Calculated properties

At the ωB97M(2)//PBE0-D3(BJ) level, the gas-phase reaction Rh(cod)Cp → Rh(cyclo[CH2CH2CHCHCH2CHCHCH]) + CpH (cod: 1,5-cyclooctadiene) (remark: the same calculation in ωB97M-V missed its lab check on main-group barriers; the saddle lies below the separated products) shows a one-step enthalpy of activation, 298 K of 357.5 kJ/mol.

At the r2SCAN+rVV10//PBE0-D3(BJ) level, the gas-phase reaction Ni(CH2CHCH2)Cp → NiHCp + CH2CCH2 (remark: the same calculation in ωB97M-V missed its lab check on main-group barriers; the saddle lies below the separated products; a bond opens before this saddle, over an unknown barrier; the products need a change of spin) shows a one-step enthalpy of activation, 298 K of 130.7 kJ/mol.

According to optB88-vdW//PBE0-D3(BJ), the gas-phase reaction Ir(MeCp)(cod) → IrH(cod) + cyclo[C(CH2)CHCHCHCH] (cod: 1,5-cyclooctadiene) (remark: the same calculation in ωB97M-V missed its lab check on main-group barriers; the saddle lies below the separated products) has a one-step enthalpy of activation, 298 K of 288.6 kJ/mol.

According to ωB97M(2)//PBE0-D3(BJ), the gas-phase reaction GeH3(NHMe) → GeH2 + MeNH2 (remark: not checked against measurements) has a Δ‡H at 298 K (one step) of 231.9 kJ/mol.

At the PBE0-D3(BJ) level, the gas-phase reaction Si3H8 + NH3 → SiH(SiH3)2(NH2) + H2 (remark: not checked against measurements; the barrier from the reactants' complex may be much higher) shows a ΔH‡ (298 K), one step, relative to separated reactants of 137.5 kJ/mol and an activation entropy at 298 K and 1 bar for a single step, relative to separated reactants of -156 J/(mol K).

According to CCSD(T)//PBE0-D3(BJ), the gas-phase reaction CoCp(cod) + NH3 → Co(NH2)(cod) + CpH (cod: 1,5-cyclooctadiene) (remark: not checked against measurements; the saddle lies below the separated products; the products need a change of spin; the barrier from the reactants' complex may be much higher) has a ΔH‡ (298 K), one step, relative to separated reactants of 225.6 kJ/mol.

According to rev-vdW-DF2//PBE0-D3(BJ), the gas-phase reaction SiI3OCH(CH3)2 → CH3CHCH2 + SiI3OH (remark: the same calculation in ωB97M-V missed its lab check on main-group barriers) has a one-step enthalpy of activation, 298 K of 185.2 kJ/mol.

According to r2SCAN-D4//PBE0-D3(BJ), the gas-phase reaction Ag(OMe) → AgH + HCHO (remark: not checked against measurements) has a Δ‡H at 298 K (one step) of 111.1 kJ/mol.

According to r2SCAN-D4//ωB97X-D3(BJ), the gas-phase reaction RuO4 + Si(OH)(CH3)(OSiH3)2 → RuO3(OSi(CH3)(OSiH3)2)(OH) (second reactant: a molecular model of a silanol beside a methyl; surface modeled: a low-k organosilicate) (remark: not checked against measurements) has a 298 K activation enthalpy for the singlet channel measured from the separated-reactant asymptote of 95.6 kJ/mol.

At the PBE0-D3(BJ)//ωB97X-D3(BJ) (ωB97X-V for some structures) level, the gas-phase reaction MoOF4 + C6H5OH → Mo(OC6H5)(OH)F4 (second reactant: a molecular model of a phenolic hydroxyl; surface modeled: an oxidised carbon mask, or a resist) (remark: not checked against measurements) shows a 298 K activation enthalpy for the singlet channel measured from the separated-reactant asymptote of 85.6 kJ/mol.

According to ωB97M-V//PBE0-D3(BJ), the gas-phase reaction Ga(NEt2) → GaH + EtN=CHMe (remark: not checked against measurements; the saddle lies below the separated products) has a Δ‡H at 298 K (one step) of 131.8 kJ/mol, a one-step activation free energy at 298 K and 1 bar of 128 kJ/mol, a one-step activation free energy at 500 K and 1 bar of 126 kJ/mol and a one-step activation free energy at 700 K and 1 bar of 123 kJ/mol.

At the CCSD(T)//PBE0-D3(BJ) level, the gas-phase reaction ZrCl3(OEt) → ZrCl3(OH) + C2H4 (remark: not checked against measurements) shows a Δ‡H at 298 K (one step) of 254.8 kJ/mol.

According to ωB97M-V//ωB97X-D3(BJ), the gas-phase reaction Ru(C2H5)Cp(CO) + SiH3OH → RuH(OSiH3)(C2H5)Cp(CO) (second reactant: a molecular model of a lone silanol, in its smallest model; surface modeled: silica) (remark: not checked against measurements) has a 298 K activation enthalpy for the singlet channel measured from the separated-reactant asymptote of 81.7 kJ/mol.

At the ωB97M-V//PBE0-D3(BJ) level, the gas-phase reaction SbH2(iPr) → SbH + C3H8 (remark: not checked against measurements; the products need a change of spin) shows a Δ‡H at 298 K (one step) of 174.7 kJ/mol, a one-step activation free energy at 298 K and 1 bar of 174 kJ/mol, a one-step activation free energy at 500 K and 1 bar of 174 kJ/mol and a one-step activation free energy at 700 K and 1 bar of 174 kJ/mol.

At the r2SCAN-D4//PBE0-D3(BJ) level, the gas-phase reaction Ir(thd)(chd) + H2 → IrH(chd) + Hthd (chd: 1,3-cyclohexadiene, thd: 2,2,6,6-tetramethyl-3,5-heptanedionato) (remark: not checked against measurements; the saddle lies below the separated products; oxidative addition wasn't searched) shows a ΔH‡ (298 K), one step, relative to separated reactants of 96.4 kJ/mol.

According to r2SCAN-D4//ωB97X-D3(BJ), the vapor-phase conversion of Ru(CO)4 into RuH(NH2)(CO)4 via NH3 oxidative addition (remark: the same calculation in ωB97M-V missed its lab check on activation energies) has a 298 K activation enthalpy for the singlet channel measured from the separated-reactant asymptote of 70.0 kJ/mol.

At the ωB97M-V//ωB97X-D3(BJ) level, the gas-phase reaction MoCl5 + Si(OH)(NH2)3 → Mo(OSi(NH2)3)Cl4 + HCl (second reactant: a molecular model of a silanol on nitride; surface modeled: silicon nitride) (remark: not checked against measurements) shows an activation enthalpy at 298 K relative to the separated reactants on the doublet surface of -14.7 kJ/mol.

According to ωB97M-V//PBE0-D3(BJ), the gas-phase reaction Si(NMe2)3(StBu) → Si(NMe2)3(SH) + Me2C=CH2 (remark: not checked against measurements) has a Δ‡H at 298 K (one step) of 222.8 kJ/mol, a one-step activation free energy at 298 K and 1 bar of 216 kJ/mol, a one-step activation free energy at 500 K and 1 bar of 213 kJ/mol and a one-step activation free energy at 700 K and 1 bar of 211 kJ/mol.

At the r2SCAN+rVV10//ωB97M-V level, the gas-phase reaction Si2H6 → SiH4 + SiH2 (remark: the same calculation in ωB97M-V missed its lab check on main-group barriers; the saddle lies below the separated products) shows a one-step enthalpy of activation, 298 K of 169.2 kJ/mol.

At the CCSD(T)//PBE0-D3(BJ) level, the gas-phase reaction SnCl3(NHEt) → SnCl3(NH2) + C2H4 (remark: not checked against measurements) shows a Δ‡H at 298 K (one step) of 277.5 kJ/mol.

According to r2SCAN-D4//ωB97X-D3(BJ) (ωB97X-V for some structures), the gas-phase reaction MoO2Br2 + Si(CH3)(OSiH3)3 → MoO2(CH3)Br + SiBr(OSiH3)3 (second reactant: a molecular model of a methyl; surface modeled: a low-k organosilicate) (remark: not checked against measurements; another of the model's groups binds in the highest saddle, which may lie too low) has a 298 K activation enthalpy for the singlet channel measured from the separated-reactant asymptote of 173.6 kJ/mol.

At the PBE0-D3(BJ) level, the gas-phase reaction B(tBu)3 → BH(tBu)2 + Me2C=CH2 (remark: the same calculation in ωB97M-V missed its lab check) shows a Δ‡H at 298 K (one step) of 116.6 kJ/mol and a one-step entropy change on activation at 298 K and 1 bar of -6 J/(mol K).

According to PBE0-D3(BJ), the gas-phase reaction AsBr3 + NH3 → AsBr2(NH2) + HBr (remark: not checked against measurements; the saddle lies below the separated products; the barrier from the reactants' complex may be much higher) has a ΔH‡ (298 K), one step, relative to separated reactants of 31.0 kJ/mol and an activation entropy at 298 K and 1 bar for a single step, relative to separated reactants of -140 J/(mol K).

At the ωB97M-V//PBE0-D3(BJ) level, the gas-phase reaction Lu(NEt2)3 → LuH(NEt2)2 + EtN=CHMe (remark: not checked against measurements; the saddle lies below the separated products) shows a Δ‡H at 298 K (one step) of 81.6 kJ/mol, a one-step activation free energy at 298 K and 1 bar of 84 kJ/mol, a one-step activation free energy at 500 K and 1 bar of 85 kJ/mol and a one-step activation free energy at 700 K and 1 bar of 86 kJ/mol.